Relaxed structures from a DFT study of these cases:
- C on O's site with added H near the interface of amorphous Al2O3 on amorphous InGaZn4O7
- C on O's site near the interface of amorphous Al2O3 on amorphous InGaZn4O7

They can include metastable forms and reference structures, such as a clean host or a free molecule. Learned potentials proposed many of the starting structures, and made any amorphous part.

A periodic cell (Al52CGa11In11O154Zn44, charge +2), relaxed in r2SCAN:
273
Lattice="11 0 0 0 11 0 0 0 25.5228" pbc="T T T"
O 2.205 0.343 0.011
Al 3.645 1.371 0.05
Zn 3.595 4.411 0.065
Zn 0.561 1.324 0.202
O 5.548 3.926 0.18
O 8.567 7.758 0.184
Al 10.696 4.581 0.371
Zn 2.263 6.982 0.39
Zn 10.523 7.912 0.418
Zn 5.103 8.651 0.404
Ga 6.659 0.508 0.531
O 7.016 9.738 0.606
In 7.559 5.82 0.674
O 3.223 8.854 0.802
Zn 8.62 2.321 1.414
O 2.996 5.607 1.449
O 6.017 7.205 1.448
O 3.964 1.898 1.708
O 10.415 1.555 1.825
O 6.887 1.37 2.136
O 7.751 3.988 2.06
O 0.877 7.61 2.076
In 7.74 8.45 2.143
O 10.848 4.471 2.161
In 5.706 3.195 2.283
Zn 4.467 6.517 2.387
Zn 1.354 5.7 2.57
O 8.702 6.598 2.576
Zn 2.36 8.898 2.621
Zn 10.652 10.892 2.776
Ga 3.042 0.956 3.02
O 9.523 9.339 3.005
O 1.645 10.687 3.01
Zn 0.32 2.767 3.164
O 4.856 4.867 3.325
Zn 10.469 7.644 3.476
In 8.922 4.802 3.631
O 3.783 7.903 3.617
O 6.95 9.575 3.69
Zn 6.308 0.614 3.85
O 2.143 2.411 3.809
O 4.385 10.972 3.794
O 5.471 2.494 4.388
O 1.93 5.458 4.439
Zn 5.24 8.959 4.421
O 10.163 3.35 4.702
In 3.411 3.836 4.651
Ga 8.641 9.987 4.662
O 10.267 0.147 4.8
Zn 5.724 5.738 4.827
O 0.926 8.382 4.806
O 9.924 6.329 5.042
Zn 1.064 10.339 5.033
Zn 2.601 7.28 5.057
O 7.545 4.984 5.269
O 7.659 0.436 5.373
O 6.345 7.37 5.557
Zn 4.256 0.531 5.661
In 0.344 4.821 5.717
Zn 9.387 1.593 5.888
Ga 8.11 6.811 5.909
O 8.875 8.646 5.946
O 2.397 0.197 6.147
O 4.633 4.642 6.091
In 6.417 3.228 6.191
O 4.988 9.744 6.192
In 10.782 7.949 6.535
O 1.787 3.569 6.604
O 3.233 7.685 6.824
Zn 1.485 1.643 6.922
Zn 6.58 10.795 6.874
O 5.355 1.449 7.02
O 8.161 2.471 7.175
Zn 5.284 8.103 7.186
O 0.519 6.137 7.419
Zn 2.833 9.589 7.363
O 10.671 1.494 7.535
O 0.83 9.329 7.601
O 8.634 6.711 7.742
Zn 4.634 5.11 7.962
Zn 2.264 6.826 8.219
O 6.186 4 8.258
O 6.665 9.637 8.402
Zn 0.006 10.821 8.441
Zn 4.203 1.163 8.541
Ga 1.914 3.809 8.456
O 5.545 6.748 8.518
Zn 9.643 2.819 8.562
O 2.515 2.086 8.768
Zn 6.939 2.301 8.809
Zn 7.244 5.542 8.889
Zn 10.172 5.665 8.876
In 8.208 8.427 8.941
O 3.81 10.283 8.931
O 3.028 5.115 9.05
O 0.353 3.955 9.415
O 8.754 4.401 9.483
O 9.445 10.028 9.508
O 5.629 1.329 9.945
O 2.417 7.622 9.931
O 8.535 1.929 10.086
Zn 5.644 10.205 10.058
O 1.114 10.961 10.089
O 10.447 7.074 10.207
Zn 5.431 7.293 10.349
O 7.457 7.068 10.365
Ga 8.493 0.21 10.7
In 2.795 9.576 10.659
In 2.093 1.676 10.832
Zn 10.807 9.789 10.969
Zn 3.313 5.065 11.063
Ga 1.068 7.167 11.053
Ga 8.366 3.584 11.192
O 3.582 3.159 11.314
Zn 0.249 4.345 11.347
O 4.72 8.847 11.259
O 7.142 10.234 11.329
Ga 5.285 2.39 11.407
O 6.532 3.796 11.426
Zn 8.964 6.958 11.54
O 3.157 0.236 11.923
O 4.725 6.136 11.851
O 9.477 4.999 11.962
O 1.049 8.757 11.974
O 0.681 2.596 12.125
O 1.587 5.686 12.095
O 9.747 10.977 12.08
Ga 10.276 1.539 12.799
O 8.679 2.456 12.774
Zn 5.894 5.068 12.783
Zn 4.732 7.875 12.972
O 9.154 8.219 12.983
Zn 7.712 9.531 13.021
O 5.243 1.698 13.119
Al 3.9 0.525 13.463
Zn 10.915 8.692 13.609
Zn 9.936 5.564 13.735
O 3.005 7.546 13.852
Al 2.02 6.09 13.981
Zn 1.497 2.659 14.136
C 7.318 4.84 14.116
O 6.302 8.296 14.136
Zn 4.273 3.05 14.195
O 2.728 4.398 14.231
O 7.986 5.904 14.291
O 0.274 6.79 14.269
O 0.043 1.319 14.405
O 4.211 9.992 14.365
O 3.011 1.556 14.539
Ga 8.383 3.147 14.485
O 7.271 10.603 14.633
O 10.131 3.892 14.681
O 1.231 9.668 14.747
Al 2.842 8.924 14.939
Al 7.451 7.599 15.329
Al 5.792 9.838 15.259
Al 0.393 0.04 15.517
O 8.036 1.966 15.861
Al 8.18 0.232 15.969
O 5.037 3.261 16.003
O 4.296 5.668 16.029
O 1.783 6.049 15.962
O 9.092 7.806 16.011
O 9.756 10.435 15.958
Al 2.818 4.568 16.118
Al 0.179 6.849 16.105
O 1.462 3.312 16.233
Al 10.788 3.936 16.295
O 6.681 6.459 16.382
Al 5.842 4.884 16.468
O 5.395 0.156 16.576
O 3.211 8.41 16.586
O 6.551 8.895 16.661
O 10.238 5.556 16.841
O 0.966 0.585 17.005
O 7.512 4.261 17.034
Al 9.787 9.044 17.042
Al 4.977 1.821 17.068
O 0.411 8.319 17.089
O 9.912 2.981 17.39
Al 3.535 6.52 17.445
Al 1.686 2.03 17.503
Al 8.054 2.583 17.617
O 7.791 0.058 17.741
Al 8.682 5.42 17.733
O 3.39 1.619 17.872
O 3.066 4.708 17.905
Al 6.431 7.485 17.908
Al 1.994 8.715 17.876
Al 6.152 10.301 18.012
O 6.236 2.424 18.219
O 5.073 6.436 18.443
O 7.801 6.636 18.678
O 2.475 7.23 18.651
O 9.5 9.457 18.731
O 2.313 10.122 18.84
O 1.167 2.925 18.938
O 5.869 8.834 19.028
O 8.824 1.925 19.174
Al 10.259 3.085 19.208
O 5.172 0.215 19.344
Al 8.984 0.165 19.299
Al 3.407 0.458 19.26
O 9.2 4.59 19.254
Al 2.536 4.177 19.501
Al 5.789 3.099 19.778
O 3.979 3.101 20.112
O 6.487 4.697 20.126
O 1.162 5.297 20.071
Al 5.215 5.919 20.146
O 0.784 8.459 20.116
Al 10.053 8.526 20.115
O 10.722 0.284 20.278
Al 8.198 5.654 20.276
Al 2.042 6.973 20.357
Al 1.246 10.193 20.425
O 9.402 7.01 20.536
Al 5.014 8.67 20.595
O 7.776 10.784 20.579
O 3.581 5.584 20.65
O 2.502 0.48 20.804
Al 6.147 0.369 20.939
O 10.609 3.035 21.002
O 3.301 8.353 20.999
O 5.939 2.093 21.205
O 5.873 7.197 21.184
Al 0.614 4.4 21.465
Al 10.786 1.427 21.721
O 9.581 9.219 21.689
O 5.292 10.003 21.673
Al 4.267 2.653 21.883
O 2.225 3.771 22.069
O 8.374 5.601 22.107
O 1.832 6.648 22.157
Al 9.062 7.335 22.252
Al 8.427 10.481 22.263
O 0.99 10.098 22.363
O 9.252 1.135 22.535
Al 3.304 5.352 22.541
Al 2.387 0.34 22.605
O 3.995 1.163 22.805
O 4.74 4.117 22.822
Al 2.977 8.091 22.777
O 6.851 0.331 22.987
O 1.102 1.623 22.983
O 10.803 4.841 22.989
O 7.641 8.006 23.001
Al 5.99 7.258 23.105
O 4.226 6.855 23.158
O 10.46 7.527 23.338
O 7.575 3.399 23.406
Al 8.981 4.593 23.381
Al 10.65 9.349 23.402
Al 5.08 10.573 23.416
O 3.275 9.861 23.512
Al 7.911 1.677 23.556
Al 0.836 6.37 23.694
Al 1.673 3.276 23.808
O 8.988 9.972 23.934
Al 6.064 4.246 24.01
O 2.298 5.111 24.11
O 5.765 8.887 24.119
O 6.549 5.916 24.218
O 1.95 7.883 24.251
Al 7.718 8.912 24.585
O 3.068 2.763 24.762
Al 2.145 9.593 25.041
O 5.069 0.422 25.105
O 0.422 3.168 25.132
O 0.323 9.578 25.112
O 9.086 4.733 25.158
O 8.018 1.485 25.28
O 0.357 6.147 25.454

A periodic cell (Al52CGa11In11O154Zn44), relaxed in r2SCAN:
273
Lattice="11 0 0 0 11 0 0 0 25.5228" pbc="T T T"
O 2.214 0.351 0.025
Zn 3.617 4.434 0.04
Al 3.655 1.382 0.066
Zn 0.586 1.351 0.227
O 5.569 3.931 0.168
O 8.594 7.774 0.177
Al 10.726 4.598 0.353
Zn 2.277 7.004 0.389
Zn 10.551 7.925 0.413
Zn 5.118 8.658 0.376
Ga 6.683 0.529 0.518
O 7.042 9.759 0.591
In 7.593 5.832 0.655
O 3.24 8.867 0.801
Zn 8.647 2.333 1.442
O 3.016 5.622 1.443
O 6.036 7.214 1.427
O 3.981 1.901 1.724
O 10.442 1.571 1.845
O 6.901 1.387 2.133
O 7.777 4.011 2.068
O 10.874 4.492 2.14
O 0.887 7.624 2.071
In 7.761 8.467 2.129
In 5.72 3.215 2.283
Zn 4.487 6.539 2.385
Zn 1.37 5.722 2.579
O 8.728 6.621 2.573
Zn 2.369 8.915 2.642
Zn 10.723 10.913 2.827
O 9.539 9.38 2.975
O 1.677 10.694 3.042
Ga 3.054 0.963 3.051
Zn 0.336 2.804 3.174
O 4.881 4.893 3.33
Zn 10.479 7.679 3.502
O 3.795 7.908 3.63
In 8.933 4.842 3.662
O 6.946 9.573 3.674
Zn 6.325 0.618 3.843
O 2.162 2.445 3.801
O 4.415 10.983 3.802
O 5.483 2.513 4.391
O 1.934 5.467 4.449
Zn 5.25 8.963 4.463
Ga 8.646 10.009 4.629
O 10.186 3.379 4.706
In 3.42 3.861 4.651
O 10.269 0.173 4.812
O 0.921 8.369 4.811
Zn 5.72 5.774 4.855
O 9.943 6.311 5.062
Zn 2.601 7.295 5.078
Zn 1.01 10.321 5.247
O 7.544 5.031 5.29
O 7.65 0.425 5.376
O 6.331 7.401 5.604
Zn 4.314 0.58 5.661
In 0.357 4.841 5.767
O 8.908 8.633 5.834
Zn 9.414 1.599 5.912
Ga 8.101 6.863 5.969
O 2.459 0.305 6.145
O 4.626 4.666 6.096
In 6.431 3.25 6.19
O 4.969 9.757 6.227
In 10.756 7.947 6.573
O 1.817 3.617 6.665
O 3.239 7.695 6.844
Zn 6.611 10.766 6.909
O 5.399 1.45 7.043
Zn 1.518 1.685 6.995
O 8.183 2.49 7.146
Zn 5.38 8.145 7.288
O 0.805 9.541 7.333
Zn 2.91 9.619 7.306
O 0.51 6.178 7.474
O 10.698 1.538 7.566
O 8.656 6.848 7.789
Zn 4.617 5.105 7.98
O 6.177 4.007 8.231
Zn 2.3 6.819 8.241
O 6.738 9.511 8.368
Ga 1.911 3.859 8.527
Zn 0.02 10.842 8.499
Zn 4.201 1.184 8.552
Zn 9.659 2.88 8.565
O 5.506 6.728 8.58
Zn 6.955 2.323 8.778
O 2.55 2.154 8.88
Zn 7.222 5.595 8.889
O 3.835 10.286 8.908
Zn 10.105 5.732 8.964
O 3.051 5.148 9.143
In 8.315 8.47 9.289
O 0.319 4.027 9.397
O 8.694 4.422 9.408
O 9.543 10.144 9.604
O 2.103 7.781 9.843
O 5.667 1.304 9.897
Zn 5.645 10.142 9.995
O 8.505 1.99 10.087
O 1.168 10.983 10.102
O 10.162 7.155 10.331
O 7.421 7.005 10.466
Zn 5.461 7.189 10.465
In 2.8 9.567 10.639
Ga 8.522 0.297 10.743
In 2.082 1.692 10.944
Ga 0.843 7.276 11.052
O 7.267 10.053 11.126
Ga 8.307 3.608 11.18
Zn 3.376 5.124 11.177
O 4.693 8.8 11.236
Zn 10.882 10.184 11.294
Ga 5.393 2.324 11.402
Zn 0.299 4.35 11.375
O 3.666 3.142 11.497
O 6.496 3.813 11.455
O 3.209 0.208 11.872
O 9.511 4.851 11.882
Zn 8.714 6.803 11.89
O 1.572 5.776 11.955
O 4.839 6.077 12.003
O 0.585 2.577 12.096
O 0.892 8.798 12.072
O 9.619 0.24 12.229
O 5.625 1.176 12.874
O 8.352 2.487 12.917
Zn 4.705 7.808 13.013
Zn 7.543 9.678 12.98
Ga 10.079 1.874 13.138
Zn 6.111 5.014 13.078
O 8.875 8.282 13.303
Al 4.028 0.479 13.384
Zn 4.077 3.394 13.563
O 7.784 5.949 13.657
Zn 10.757 8.576 13.691
Zn 9.504 5.091 13.833
O 2.907 7.546 13.775
Al 1.833 6.121 13.895
Zn 1.489 2.619 14.138
O 2.563 4.489 14.132
O 0.061 6.62 14.122
O 6.278 8.382 14.108
O 3.2 1.748 14.198
Ga 6.979 2.082 14.161
O 0.203 1.104 14.312
O 10.486 3.603 14.398
O 4.142 9.988 14.387
C 5.771 3.57 14.604
O 7.162 10.777 14.604
Al 7.752 7.396 14.757
O 1.137 9.509 14.848
Al 2.789 8.868 14.922
Al 5.751 9.789 15.257
Al 0.345 10.938 15.543
O 7.927 1.851 15.861
O 4.952 3.264 15.93
O 4.348 5.724 15.944
O 1.714 6.103 15.857
O 9.227 7.713 15.917
Al 2.816 4.647 15.994
Al 6.025 4.972 16.044
Al 0.045 6.802 15.969
O 9.695 10.372 16.006
Al 8.114 0.145 16.068
Al 10.773 3.781 16.1
O 6.89 6.55 16.14
O 1.517 3.297 16.19
O 5.359 0.191 16.555
O 10.159 5.394 16.582
O 3.223 8.384 16.564
O 6.482 9.005 16.693
O 0.98 0.571 16.972
Al 4.962 1.842 17.034
O 7.478 4.263 16.995
Al 9.787 8.941 17.049
O 0.385 8.188 17.143
O 9.928 2.886 17.284
Al 1.684 2.035 17.448
Al 3.632 6.539 17.4
Al 8.03 2.604 17.511
Al 8.662 5.422 17.57
Al 6.522 7.51 17.732
O 7.746 0.012 17.817
O 3.379 1.627 17.847
O 3.079 4.759 17.804
Al 1.982 8.648 17.842
Al 6.097 10.28 17.999
O 6.216 2.411 18.186
O 5.163 6.504 18.363
O 7.873 6.668 18.558
O 2.565 7.225 18.649
O 9.517 9.459 18.718
O 2.285 10.088 18.795
O 1.175 2.947 18.876
O 5.941 8.828 19.046
O 8.817 1.946 19.116
Al 10.26 3.09 19.106
O 9.262 4.623 19.121
Al 3.377 0.426 19.195
O 5.128 0.189 19.328
Al 8.955 0.176 19.263
Al 2.546 4.192 19.371
Al 5.799 3.149 19.714
O 3.985 3.172 20.049
O 6.537 4.734 20.066
O 1.235 5.298 20.055
Al 5.283 5.982 20.061
O 0.811 8.442 20.126
Al 10.081 8.54 20.094
Al 8.256 5.662 20.164
O 10.728 0.281 20.26
Al 2.127 6.975 20.342
Al 1.253 10.184 20.392
O 9.405 7.032 20.491
O 3.662 5.651 20.633
Al 5.072 8.694 20.582
O 7.785 10.834 20.591
O 2.502 0.479 20.756
Al 6.134 0.401 20.871
O 10.63 3.043 20.929
O 3.35 8.391 21
O 5.921 2.122 21.143
O 5.917 7.215 21.184
Al 0.675 4.368 21.417
Al 10.798 1.445 21.674
O 9.589 9.229 21.672
O 5.34 10.033 21.671
Al 4.241 2.697 21.823
O 8.434 5.579 22.042
O 2.294 3.757 22.054
O 1.889 6.657 22.141
Al 9.082 7.323 22.212
Al 8.444 10.513 22.249
O 1.016 10.1 22.344
O 9.285 1.16 22.534
Al 3.361 5.377 22.506
Al 2.405 0.354 22.561
O 4.001 1.194 22.758
O 4.773 4.127 22.803
Al 3.019 8.112 22.765
O 1.119 1.642 22.94
O 6.879 0.364 23.021
O 10.867 4.813 22.955
O 7.683 7.98 23.01
Al 6.026 7.26 23.083
O 4.264 6.875 23.165
Al 9.025 4.595 23.339
O 10.494 7.517 23.29
O 7.609 3.408 23.398
Al 10.669 9.345 23.366
Al 5.112 10.616 23.396
O 3.303 9.891 23.507
Al 7.951 1.691 23.568
Al 0.881 6.374 23.663
Al 1.699 3.285 23.786
O 9.01 9.98 23.915
Al 6.091 4.247 23.991
O 2.337 5.117 24.085
O 5.802 8.905 24.102
O 6.58 5.914 24.203
O 1.988 7.894 24.235
Al 7.742 8.923 24.568
O 3.078 2.768 24.769
Al 2.165 9.607 25.026
O 5.083 0.451 25.098
O 0.446 3.178 25.119
O 9.123 4.757 25.123
O 0.343 9.572 25.081
O 8.057 1.51 25.296
O 0.389 6.161 25.425

A periodic cell (Al52CGa11In11O154Zn44), relaxed in r2SCAN:
273
Lattice="11 0 0 0 11 0 0 0 25.5228" pbc="T T T"
O 2.213 0.35 0.016
Zn 3.61 4.433 0.041
Al 3.653 1.381 0.063
Zn 0.582 1.353 0.205
O 5.563 3.935 0.175
O 8.584 7.77 0.179
Al 10.716 4.6 0.349
Zn 2.276 6.989 0.375
Zn 10.543 7.923 0.413
Zn 5.109 8.655 0.372
Ga 6.679 0.525 0.518
O 7.034 9.754 0.592
In 7.582 5.829 0.659
O 3.232 8.86 0.8
Zn 8.645 2.33 1.44
O 3.005 5.617 1.448
O 6.025 7.211 1.43
O 3.973 1.895 1.724
O 10.441 1.565 1.835
O 6.898 1.378 2.137
O 7.77 4.002 2.072
O 10.862 4.486 2.14
O 0.875 7.616 2.079
In 7.752 8.461 2.127
In 5.716 3.204 2.28
Zn 4.479 6.529 2.383
Zn 1.358 5.718 2.577
O 8.715 6.615 2.581
Zn 2.358 8.902 2.635
Zn 10.71 10.904 2.813
Ga 3.044 0.952 3.047
O 9.529 9.372 2.976
O 1.665 10.683 3.043
Zn 0.329 2.796 3.168
O 4.875 4.881 3.329
Zn 10.466 7.667 3.501
O 3.781 7.894 3.629
In 8.927 4.83 3.662
O 6.936 9.561 3.674
Zn 6.316 0.602 3.84
O 2.152 2.432 3.801
O 4.405 10.97 3.798
O 5.473 2.495 4.391
O 1.921 5.447 4.452
Zn 5.239 8.947 4.454
In 3.414 3.849 4.64
Ga 8.636 9.996 4.63
O 10.178 3.363 4.706
O 10.257 0.162 4.806
O 0.91 8.357 4.814
Zn 5.713 5.757 4.855
O 9.931 6.297 5.066
Zn 2.588 7.276 5.071
Zn 1.004 10.313 5.224
O 7.535 5.01 5.293
O 7.636 0.406 5.382
O 6.325 7.384 5.599
Zn 4.305 0.565 5.658
In 0.347 4.823 5.773
O 8.898 8.62 5.836
Zn 9.406 1.582 5.907
Ga 8.096 6.849 5.965
O 2.445 0.293 6.132
O 4.617 4.643 6.093
In 6.421 3.231 6.18
O 4.95 9.733 6.218
In 10.747 7.939 6.574
O 1.788 3.603 6.699
O 3.228 7.663 6.84
Zn 6.593 10.729 6.905
Zn 1.514 1.669 7.001
O 5.385 1.426 7.052
O 8.175 2.465 7.146
Zn 5.357 8.114 7.278
O 0.798 9.527 7.34
Zn 2.894 9.592 7.273
O 0.489 6.166 7.474
O 10.688 1.517 7.569
O 8.636 6.824 7.792
Zn 4.604 5.065 7.981
O 6.169 3.972 8.23
Zn 2.284 6.787 8.235
O 6.715 9.476 8.369
Zn 0.018 10.828 8.505
Zn 4.168 1.146 8.559
Zn 9.67 2.856 8.563
Ga 1.886 3.823 8.568
O 5.508 6.694 8.568
Zn 6.933 2.26 8.731
Zn 7.216 5.573 8.841
O 2.515 2.11 8.903
O 3.801 10.244 8.88
Zn 10.13 5.72 8.977
O 3.04 5.124 9.133
In 8.267 8.409 9.307
O 8.698 4.404 9.36
O 0.31 4.025 9.461
O 9.501 10.101 9.574
O 2.061 7.725 9.846
O 5.677 1.253 9.876
Zn 5.593 10.084 9.989
O 8.495 1.962 10.11
O 1.11 10.963 10.142
O 10.153 7.109 10.372
O 7.42 6.929 10.496
Zn 5.458 7.123 10.462
In 2.757 9.518 10.602
Ga 8.441 0.236 10.676
In 2.055 1.662 10.999
Ga 8.274 3.633 11.073
Ga 0.837 7.228 11.1
O 7.225 9.981 11.122
Zn 3.33 5.121 11.168
O 4.662 8.736 11.196
Zn 10.797 10.075 11.24
Ga 5.367 2.298 11.354
O 3.654 3.138 11.431
O 6.489 3.768 11.441
Zn 0.252 4.347 11.487
O 3.322 0.175 11.717
O 9.426 4.803 11.93
Zn 8.73 6.716 11.938
O 1.567 5.743 11.999
O 4.803 6.052 12.003
O 0.447 2.502 12.055
O 0.878 8.784 12.068
O 9.492 0.11 12.218
O 5.59 1.211 12.871
Ga 10.005 1.694 13.042
Zn 4.76 7.82 13.003
Zn 7.589 9.642 12.989
O 8.365 2.567 13.109
Zn 5.983 4.923 13.066
Al 3.99 0.475 13.297
O 8.886 8.175 13.324
Zn 4.041 3.341 13.517
Zn 10.793 8.558 13.742
O 7.638 5.816 13.767
O 2.999 7.583 13.809
O 2.983 1.736 13.885
Zn 9.021 4.497 13.873
Al 1.96 6.145 14.004
O 6.32 8.425 14.101
Zn 1.35 2.725 14.158
O 2.626 4.498 14.166
Ga 6.9 1.983 14.257
O 0.314 6.786 14.289
O 0.034 1.216 14.408
O 4.163 10.052 14.357
O 10.655 3.901 14.492
O 7.163 10.856 14.597
C 5.691 3.517 14.756
Al 7.795 7.376 14.772
O 1.182 9.649 14.776
Al 2.805 8.949 14.902
Al 5.751 9.831 15.252
Al 0.322 10.982 15.553
O 4.556 3.091 15.807
O 7.977 1.864 15.902
Al 3.038 4.46 16.026
Al 6.162 5.058 15.987
O 4.461 5.65 15.992
O 1.951 6.075 16.026
O 9.205 7.693 15.967
O 9.686 10.352 15.992
Al 8.126 0.156 16.104
Al 0.269 6.805 16.067
O 1.59 3.268 16.229
Al 10.899 3.924 16.199
O 6.869 6.656 16.153
O 3.247 8.484 16.539
O 5.362 0.24 16.553
O 6.462 9.063 16.695
O 10.354 5.507 16.814
O 7.623 4.36 16.909
O 0.947 0.564 17.009
Al 9.803 8.93 17.042
Al 4.904 1.859 17.06
O 0.45 8.277 17.111
O 9.984 2.977 17.296
Al 3.554 6.475 17.354
Al 1.658 2.022 17.501
Al 8.095 2.69 17.486
Al 8.761 5.513 17.624
Al 6.487 7.556 17.738
O 7.749 0.013 17.84
Al 2.045 8.707 17.829
O 3.349 1.61 17.894
O 3.179 4.681 17.868
Al 6.094 10.319 18
O 6.2 2.547 18.1
O 5.103 6.586 18.365
O 7.838 6.692 18.58
O 2.531 7.232 18.617
O 9.541 9.466 18.713
O 2.315 10.103 18.84
O 1.172 2.95 18.925
O 8.834 1.961 19.077
Al 10.264 3.122 19.129
O 5.943 8.88 19.058
O 9.227 4.634 19.171
Al 8.97 0.189 19.255
O 5.158 0.262 19.328
Al 3.392 0.449 19.25
Al 2.566 4.192 19.427
Al 5.791 3.163 19.692
O 1.212 5.313 20.045
Al 5.245 6.002 20.027
O 3.99 3.13 20.093
O 6.5 4.755 20.056
Al 10.076 8.549 20.101
Al 8.204 5.687 20.181
O 0.805 8.451 20.153
O 10.735 0.295 20.276
Al 2.099 6.987 20.32
Al 1.255 10.19 20.415
O 9.392 7.042 20.498
O 3.637 5.627 20.62
Al 5.069 8.697 20.578
O 7.813 10.851 20.597
O 2.503 0.485 20.794
Al 6.165 0.408 20.878
O 10.604 3.062 20.957
O 3.349 8.385 20.994
O 5.978 2.139 21.132
O 5.903 7.212 21.174
Al 0.642 4.404 21.419
Al 10.802 1.461 21.685
O 9.592 9.236 21.683
O 5.339 10.045 21.659
Al 4.316 2.675 21.837
O 2.247 3.796 22.056
O 8.399 5.599 22.053
O 1.877 6.662 22.135
Al 9.075 7.335 22.217
Al 8.456 10.523 22.256
O 1.014 10.106 22.369
Al 3.34 5.371 22.497
Al 2.408 0.36 22.586
O 9.293 1.168 22.554
O 4.025 1.191 22.77
O 4.763 4.121 22.814
Al 3.01 8.107 22.755
O 6.88 0.37 23.014
O 1.124 1.648 22.955
O 10.836 4.85 22.959
O 7.671 7.99 23.007
Al 6.016 7.257 23.072
O 4.255 6.868 23.156
Al 9.006 4.612 23.341
O 10.481 7.527 23.305
O 7.598 3.415 23.404
Al 10.665 9.351 23.378
Al 5.112 10.611 23.393
O 3.305 9.889 23.507
Al 7.948 1.7 23.57
Al 0.867 6.381 23.66
Al 1.698 3.294 23.781
O 9.005 9.983 23.926
Al 6.083 4.255 23.998
O 2.331 5.127 24.095
O 5.792 8.906 24.099
O 6.568 5.921 24.21
O 1.981 7.897 24.232
Al 7.734 8.921 24.567
O 3.073 2.769 24.769
Al 2.161 9.603 25.024
O 5.082 0.448 25.101
O 0.44 3.185 25.113
O 9.11 4.759 25.129
O 0.338 9.573 25.097
O 8.048 1.512 25.297
O 0.382 6.164 25.429
